| Formula | Case | Theory | Remark | Result |
|---|---|---|---|---|
| amorphous InGaZnO4 | In atom (neighbours O at 2.07, 2.09, 2.11, 2.12 and 2.30 Å; nearest metal Zn at 3.02 Å; 5.78 Å from the defect) at an O vacancy holding one H (charge 0; as H on metal; the missing O was bonded to 1 Ga and 2 Zn; nearest metals Zn at 1.9 Å, Ga at 1.9 Å, Zn at 2.2 Å, Ga at 2.8 Å and Zn at 2.9 Å) | DFT (r2SCAN) | a learned potential made the glass; the structure isn't a minimum in HSE06; this form is never the stable one in HSE06 | net s spin on the atom (in its PAW sphere) 0.001 electrons; net p spin on the atom (in its PAW sphere) 0.002 electrons; net d spin on the atom (in its PAW sphere) 0.002 electrons |
| a-In–Ga–Zn–O with cation ratio In:Ga:Zn = 1:4:1 | Ga atom (neighbours O at 1.83, 1.86, 1.86 and 1.89 Å; nearest metal Ga at 2.82 Å; 2.0 Å from the defect) at an O vacancy (charge +1; the missing O was bonded to 1 In and 2 Ga; nearest metals Ga at 1.8 Å, Ga at 2.0 Å, In at 3.1 Å, Ga at 3.2 Å and Zn at 3.3 Å) | LAK on r2SCAN geometries | a learned potential made the glass; this form is never the stable one in HSE06 | net s spin on the atom (in its PAW sphere) 0.004 electrons; net p spin on the atom (in its PAW sphere) 0.009 electrons; net d spin on the atom (in its PAW sphere) 0.009 electrons |
| amorphous In-Ga-Zn oxide (In:Ga:Zn = 1:3:6) | Zn atom (neighbours O at 1.93, 2.00, 2.15 and 2.17 Å; H at 1.73 Å; nearest metal Ga at 2.74 Å; 1.73 Å from the defect) at an O vacancy holding one H (charge 0; as H on metal; the missing O was bonded to 2 Ga and 1 Zn; nearest metals Ga at 1.8 Å, Zn at 2.0 Å, Ga at 2.4 Å, Zn at 2.5 Å and Zn at 3.1 Å) | LAK on r2SCAN geometries | a learned potential made the glass; it may ionize in a larger cell; this form is never the stable one in HSE06 | net s spin on the atom (in its PAW sphere) 0.016 electrons; net p spin on the atom (in its PAW sphere) 0.017 electrons; net d spin on the atom (in its PAW sphere) 0.010 electrons |
| a-In–Ga–Zn–O with cation ratio In:Ga:Zn = 4:2:3 | Zn atom (neighbours O at 1.88, 1.99, 2.02 and 2.13 Å; nearest metal Zn at 2.79 Å; 4.58 Å from the defect) at an O vacancy (charge +1; the missing O was bonded to 2 In and 1 Zn; nearest metals In at 2.0 Å, Zn at 2.1 Å, In at 2.2 Å, Ga at 3.5 Å and In at 3.5 Å) | HSE06 on r2SCAN geometries | a learned potential made the glass; it may ionize in a larger cell; this form is never the stable one in HSE06 | net s spin on the atom (in its PAW sphere) 0.006 electrons; net p spin on the atom (in its PAW sphere) 0.004 electrons; net d spin on the atom (in its PAW sphere) 0.001 electrons |
| non-crystalline In-Zn oxide of metal composition In:Zn = 1:5 | In atom (neighbours O at 2.08, 2.09, 2.13, 2.14 and 2.18 Å; nearest metal Zn at 2.85 Å; 5.18 Å from the defect) at an O vacancy holding one H (charge 0; as H on metal; the missing O was bonded to 2 In and 1 Zn; nearest metals In at 2.3 Å, Zn at 2.5 Å, Zn at 2.6 Å, In at 2.7 Å and In at 2.8 Å) | DFT (r2SCAN) | a learned potential made the glass; the structure isn't a minimum in HSE06; this form is never the stable one in HSE06 | net s spin on the atom (in its PAW sphere) 0.003 electrons; net p spin on the atom (in its PAW sphere) 0.003 electrons; net d spin on the atom (in its PAW sphere) 0.001 electrons |
| a-In–Ga–Zn–O with cation ratio In:Ga:Zn = 1:1:4 | O atom (neighbours Zn at 1.90 Å (which has 3 O), Zn at 1.97 Å (4 O), Zn at 1.98 Å (4 O), Zn at 2.25 Å (5 O); 2.46 Å from the defect) at interstitial H (charge 0; as H on metal; nearest metals Zn at 1.7 Å, In at 2.0 Å, Zn at 2.7 Å, In at 2.8 Å and Zn at 3.2 Å) | DFT (r2SCAN) | a learned potential made the glass; the structure isn't a minimum in HSE06; this form is never the stable one in HSE06 | net s spin on the atom (in its PAW sphere) 0.003 electrons; net p spin on the atom (in its PAW sphere) 0.110 electrons |
| amorphous Ga-Zn oxide (Ga:Zn = 2:1) | Ga atom (neighbours O at 1.81, 1.85, 1.88 and 1.94 Å; nearest metal Ga at 2.79 Å; 4.61 Å from the defect) at an O vacancy holding one H (charge 0; as H on metal; the missing O was bonded to 2 Ga and 1 Zn; nearest metals Zn at 1.9 Å, Ga at 2.0 Å, Ga at 2.5 Å, Ga at 2.7 Å and Ga at 3.2 Å) | LAK on r2SCAN geometries | a learned potential made the glass; this form is never the stable one in HSE06 | net s spin on the atom (in its PAW sphere) 0.001 electrons; net p spin on the atom (in its PAW sphere) 0.000 electrons; net d spin on the atom (in its PAW sphere) 0.001 electrons |
| non-crystalline Ga-Zn oxide of metal composition Ga:Zn = 5:1 | O atom (neighbours Ga at 1.80 Å (which has 3 O), Ga at 1.85 Å (5 O), Zn at 2.07 Å (5 O); 3.24 Å from the defect) at an O vacancy holding one H (charge 0; as H on metal; the missing O was bonded to 3 Ga; nearest metals Ga at 1.5 Å, Ga at 1.8 Å, Ga at 2.1 Å, Ga at 3.2 Å and Ga at 3.7 Å) | HSE06 on r2SCAN geometries | a learned potential made the glass; this form is never the stable one in HSE06 | net s spin on the atom (in its PAW sphere) 0.003 electrons; net p spin on the atom (in its PAW sphere) 0.050 electrons |
| a-In–Ga–Zn–O with cation ratio In:Ga:Zn = 1:1:2 | In atom (neighbours O at 2.08, 2.09, 2.11, 2.24 and 2.28 Å; nearest metal Zn at 3.07 Å; 4.08 Å from the defect) at interstitial H (charge 0; as H on metal; nearest metals Zn at 1.6 Å, Zn at 2.1 Å, Zn at 2.8 Å, Zn at 3.2 Å and In at 3.3 Å) | LAK on r2SCAN geometries | a learned potential made the glass; the structure isn't a minimum in HSE06; this form is never the stable one in HSE06 | net s spin on the atom (in its PAW sphere) -0.001 electrons; net p spin on the atom (in its PAW sphere) -0.001 electrons; net d spin on the atom (in its PAW sphere) 0.001 electrons |
| amorphous Ga-Zn oxide (Ga:Zn = 1:5) | Zn atom (neighbours O at 1.93, 1.95, 1.96 and 2.00 Å; nearest metal Ga at 2.96 Å; 2.84 Å from the defect) at an O vacancy (charge +1; the missing O was bonded to 1 Ga and 2 Zn; nearest metals Ga at 1.8 Å, Zn at 1.9 Å, Zn at 2.6 Å, Zn at 2.8 Å and Zn at 2.9 Å) | HSE06 on r2SCAN geometries | a learned potential made the glass; this form is never the stable one in HSE06 | net s spin on the atom (in its PAW sphere) -0.002 electrons; net p spin on the atom (in its PAW sphere) -0.002 electrons; net d spin on the atom (in its PAW sphere) 0.002 electrons |
| a-In–Ga–Zn–O with cation ratio In:Ga:Zn = 1:3:2 | O atom (neighbours Ga at 1.90 Å (which has 3 O), Ga at 1.92 Å (5 O), Zn at 2.04 Å (4 O); 3.08 Å from the defect) at an O vacancy holding one H (charge 0; as H on metal; the missing O was bonded to 2 Ga and 1 Zn; nearest metals Ga at 1.6 Å, Ga at 1.9 Å, Zn at 2.2 Å, Ga at 3.2 Å and Ga at 3.3 Å) | LAK on r2SCAN geometries | a learned potential made the glass; this form is never the stable one in HSE06 | net s spin on the atom (in its PAW sphere) 0.006 electrons; net p spin on the atom (in its PAW sphere) 0.081 electrons |
| non-crystalline In-Ga oxide of metal composition In:Ga = 1:5 | Ga atom (neighbours O at 1.89, 1.89 and 1.89 Å; nearest metal Ga at 3.03 Å; 2.33 Å from the defect) with the most spin in its sphere at an O vacancy holding one H (charge 0; as H on metal; the missing O was bonded to 3 Ga; nearest metals Ga at 1.6 Å, Ga at 1.9 Å, Ga at 2.3 Å, Ga at 3.4 Å and Ga at 3.6 Å) | DFT (r2SCAN) | a learned potential made the glass; this form is never the stable one in HSE06 | net s spin on the atom (in its PAW sphere) 0.161 electrons; net p spin on the atom (in its PAW sphere) 0.127 electrons; net d spin on the atom (in its PAW sphere) 0.003 electrons |
| non-crystalline In-Zn oxide of metal composition In:Zn = 1:2 | In atom (neighbours O at 2.09, 2.13, 2.15, 2.20 and 2.22 Å; nearest metal Zn at 2.95 Å; 4.9 Å from the defect) at an O vacancy (charge +1; the missing O was bonded to 2 In and 2 Zn; nearest metals In at 2.0 Å, Zn at 2.1 Å, In at 2.2 Å, Zn at 2.9 Å and Zn at 3.5 Å) | HSE06 on r2SCAN geometries | a learned potential made the glass; it may ionize in a larger cell; this form is never the stable one in HSE06 | net s spin on the atom (in its PAW sphere) 0.004 electrons; net p spin on the atom (in its PAW sphere) 0.001 electrons; net d spin on the atom (in its PAW sphere) 0.000 electrons |
| non-crystalline Ga-Zn oxide of metal composition Ga:Zn = 1:1 | Ga atom (neighbours O at 1.82, 1.85, 1.86 and 1.93 Å; nearest metal Ga at 2.83 Å; 4.56 Å from the defect) at an O vacancy (charge +1; the missing O was bonded to 2 Ga and 1 Zn; nearest metals Ga at 1.8 Å, Zn at 2.1 Å, Ga at 2.6 Å, Zn at 3.2 Å and Ga at 3.5 Å) | HSE06 on r2SCAN geometries | a learned potential made the glass; this form is never the stable one in HSE06 | net s spin on the atom (in its PAW sphere) 0.004 electrons; net p spin on the atom (in its PAW sphere) 0.005 electrons; net d spin on the atom (in its PAW sphere) 0.001 electrons |
| non-crystalline In-Zn oxide of metal composition In:Zn = 2:1 | O atom (neighbours In at 2.15 Å (which has 4 O), In at 2.17 Å (6 O), In at 2.17 Å (5 O), In at 2.22 Å (5 O); 3.5 Å from the defect) at an O vacancy (charge +1; the missing O was bonded to 2 In and 1 Zn; nearest metals Zn at 2.0 Å, In at 2.0 Å, In at 2.0 Å, In at 3.6 Å and Zn at 3.6 Å) | LAK on r2SCAN geometries | a learned potential made the glass; the structure isn't a minimum in HSE06; it may ionize in a larger cell; this form is never the stable one in HSE06 | net s spin on the atom (in its PAW sphere) 0.004 electrons; net p spin on the atom (in its PAW sphere) 0.046 electrons |
| amorphous Ga2O3 | Ga atom (neighbours O at 1.82, 1.87 and 1.90 Å; nearest metal Ga at 2.99 Å; 2.2 Å from the defect) with the most spin in its sphere at interstitial H (charge 0; as a hydroxyl; nearest metals Ga at 2.2 Å, Ga at 2.6 Å, Ga at 2.7 Å, Ga at 2.7 Å and Ga at 2.7 Å) | DFT (r2SCAN) | a learned potential made the glass; this form is never the stable one in HSE06 | net s spin on the atom (in its PAW sphere) 0.166 electrons; net p spin on the atom (in its PAW sphere) 0.144 electrons; net d spin on the atom (in its PAW sphere) 0.002 electrons |
| non-crystalline In-Zn oxide of metal composition In:Zn = 1:3 | Zn atom (neighbours O at 1.98, 2.00, 2.02 and 2.04 Å; H at 1.77 Å; nearest metal Zn at 3.00 Å; 1.77 Å from the defect) at an O vacancy holding two H (charge +1; as two H on metals; the missing O was bonded to 4 Zn; nearest metals Zn at 1.7 Å, Zn at 2.0 Å, Zn at 2.5 Å, Zn at 3.2 Å and Zn at 3.5 Å) | DFT (r2SCAN) | a learned potential made the glass; the structure isn't a minimum in HSE06; this form is never the stable one in HSE06 | net s spin on the atom (in its PAW sphere) -0.011 electrons; net p spin on the atom (in its PAW sphere) -0.010 electrons; net d spin on the atom (in its PAW sphere) 0.080 electrons |
| a-In–Ga–Zn–O with cation ratio In:Ga:Zn = 1:2:1 | Ga atom (neighbours O at 1.81, 1.83 and 1.87 Å; nearest metal Ga at 3.12 Å; 1.88 Å from the defect) with the most spin in its sphere at an O vacancy (charge +1; the missing O was bonded to 2 Ga and 1 Zn; nearest metals Ga at 1.9 Å, Zn at 1.9 Å, Ga at 1.9 Å, Ga at 3.1 Å and Ga at 3.3 Å) | HSE06 on r2SCAN geometries | a learned potential made the glass; the structure isn't a minimum in HSE06; this form is never the stable one in HSE06 | net s spin on the atom (in its PAW sphere) 0.046 electrons; net p spin on the atom (in its PAW sphere) 0.071 electrons; net d spin on the atom (in its PAW sphere) 0.008 electrons |
| a-In–Ga–Zn–O with cation ratio In:Ga:Zn = 3:2:1 | In atom (neighbours O at 2.11, 2.13, 2.17, 2.18, 2.20 and 2.61 Å; nearest metal Zn at 3.14 Å; 3.73 Å from the defect) at an O vacancy (charge +1; the missing O was bonded to 2 In and 2 Ga; nearest metals In at 2.1 Å, Ga at 2.3 Å, In at 2.3 Å, Ga at 2.4 Å and In at 3.0 Å) | HSE06 on r2SCAN geometries | a learned potential made the glass; it may ionize in a larger cell; this form is never the stable one in HSE06 | net s spin on the atom (in its PAW sphere) 0.008 electrons; net p spin on the atom (in its PAW sphere) 0.000 electrons; net d spin on the atom (in its PAW sphere) 0.000 electrons |
| amorphous Ga-Zn oxide (Ga:Zn = 1:2) | Ga atom (neighbours O at 1.87, 1.96, 2.00 and 2.21 Å; nearest metal Zn at 2.86 Å; 1.7 Å from the defect) with the most spin in its sphere at an O vacancy (charge +1; the missing O was bonded to 1 Ga and 2 Zn; nearest metals Ga at 1.7 Å, Zn at 1.9 Å, Zn at 2.3 Å, Ga at 3.0 Å and Ga at 3.5 Å) | HSE06 on r2SCAN geometries | a learned potential made the glass; this form is never the stable one in HSE06 | net s spin on the atom (in its PAW sphere) 0.109 electrons; net p spin on the atom (in its PAW sphere) 0.083 electrons; net d spin on the atom (in its PAW sphere) 0.008 electrons |
| amorphous In-Ga-Zn oxide (In:Ga:Zn = 2:3:1) | Ga atom (neighbours O at 1.86, 1.91, 1.93 and 2.16 Å; nearest metal Ga at 2.96 Å; 1.78 Å from the defect) with the most spin in its sphere at an O vacancy (charge +1; the missing O was bonded to 1 In, 2 Ga and 1 Zn; nearest metals Ga at 1.8 Å, Ga at 2.3 Å, In at 2.3 Å, Zn at 2.8 Å and Ga at 3.4 Å) | DFT (r2SCAN) | a learned potential made the glass; this form is never the stable one in HSE06 | net s spin on the atom (in its PAW sphere) 0.082 electrons; net p spin on the atom (in its PAW sphere) 0.092 electrons; net d spin on the atom (in its PAW sphere) 0.009 electrons |
| a-In–Ga–Zn–O with cation ratio In:Ga:Zn = 2:1:2 | O atom (neighbours Ga at 1.95 Å (which has 5 O), Zn at 2.08 Å (4 O), In at 2.15 Å (4 O), In at 2.46 Å (6 O); 2.68 Å from the defect) at an O vacancy (charge +1; the missing O was bonded to 1 In, 1 Ga and 1 Zn; nearest metals Ga at 1.7 Å, Zn at 2.0 Å, In at 2.1 Å, In at 3.3 Å and Zn at 3.4 Å) | HSE06 on r2SCAN geometries | a learned potential made the glass; the structure isn't a minimum in HSE06; this form is never the stable one in HSE06 | net s spin on the atom (in its PAW sphere) 0.007 electrons; net p spin on the atom (in its PAW sphere) 0.080 electrons |
| a-In–Ga–Zn–O with cation ratio In:Ga:Zn = 5:1:3 | H atom (neighbours Zn at 1.79 Å (which has 4 O), In at 1.96 Å (5 O); nearest O at 2.33 and 2.41 Å) with the most spin in its sphere at interstitial H (charge 0; as H on metal; nearest metals Zn at 1.8 Å, In at 2.0 Å, In at 2.7 Å, Zn at 2.9 Å and Zn at 3.6 Å) | DFT (r2SCAN) | a learned potential made the glass; the structure isn't a minimum in HSE06; this form is never the stable one in HSE06 | net s spin on the atom (in its PAW sphere) 0.185 electrons |
| non-crystalline In-Ga oxide of metal composition In:Ga = 1:2 | In atom (neighbours O at 2.10, 2.16, 2.18, 2.21, 2.23 and 2.45 Å; nearest metal Ga at 3.18 Å; 4.3 Å from the defect) at an O vacancy (charge +1; the missing O was bonded to 1 In and 2 Ga; nearest metals Ga at 1.8 Å, Ga at 2.0 Å, In at 2.3 Å, In at 3.3 Å and Ga at 3.5 Å) | HSE06 on r2SCAN geometries | a learned potential made the glass; it may ionize in a larger cell; this form is never the stable one in HSE06 | net s spin on the atom (in its PAW sphere) 0.004 electrons; net p spin on the atom (in its PAW sphere) 0.002 electrons; net d spin on the atom (in its PAW sphere) 0.001 electrons |
| a-In–Ga–Zn–O with cation ratio In:Ga:Zn = 4:1:1 | In atom (neighbours O at 2.03, 2.07, 2.11 and 2.13 Å; nearest metal Ga at 3.25 Å; 2.49 Å from the defect) at an O vacancy (charge +1; the missing O was bonded to 4 In; nearest metals In at 2.2 Å, In at 2.3 Å, In at 2.5 Å, In at 2.7 Å and Ga at 3.3 Å) | DFT (r2SCAN) | a learned potential made the glass; it may ionize in a larger cell; this form is never the stable one in HSE06 | net s spin on the atom (in its PAW sphere) 0.006 electrons; net p spin on the atom (in its PAW sphere) 0.000 electrons; net d spin on the atom (in its PAW sphere) 0.000 electrons |
| non-crystalline In-Ga oxide of metal composition In:Ga = 1:1 | H atom (neighbours Ga at 1.64 Å (which has 4 O), In at 2.14 Å (5 O); nearest O at 2.49 and 2.56 Å) at an O vacancy holding one H (charge 0; as H on metal; the missing O was bonded to 1 In and 2 Ga; nearest metals In at 1.6 Å, Ga at 2.0 Å, Ga at 2.7 Å, Ga at 3.5 Å and In at 3.7 Å) | LAK on r2SCAN geometries | a learned potential made the glass; this form is never the stable one in HSE06 | net s spin on the atom (in its PAW sphere) 0.004 electrons |
| a-In–Ga–Zn–O with cation ratio In:Ga:Zn = 2:1:1 | In atom (neighbours O at 2.00, 2.07, 2.12, 2.16 and 2.39 Å; nearest metal In at 3.19 Å; 2.89 Å from the defect) at interstitial H (charge 0; as H on metal; nearest metals Ga at 1.9 Å, Zn at 2.6 Å, Ga at 2.7 Å, Ga at 2.8 Å and In at 2.9 Å) | HSE06 on r2SCAN geometries | a learned potential made the glass; this form is never the stable one in HSE06 | net s spin on the atom (in its PAW sphere) -0.001 electrons; net p spin on the atom (in its PAW sphere) -0.002 electrons; net d spin on the atom (in its PAW sphere) 0.000 electrons |
| non-crystalline In-Zn oxide of metal composition In:Zn = 5:1 | In atom (neighbours O at 2.15, 2.18, 2.19, 2.23, 2.29 and 2.45 Å; nearest metal Zn at 3.09 Å; 4.93 Å from the defect) at an O vacancy (charge +1; the missing O was bonded to 3 In; nearest metals In at 1.8 Å, In at 2.0 Å, In at 2.2 Å, In at 3.6 Å and In at 3.6 Å) | LAK on r2SCAN geometries | a learned potential made the glass; this form is never the stable one in HSE06 | net s spin on the atom (in its PAW sphere) 0.001 electrons; net p spin on the atom (in its PAW sphere) 0.001 electrons; net d spin on the atom (in its PAW sphere) 0.001 electrons |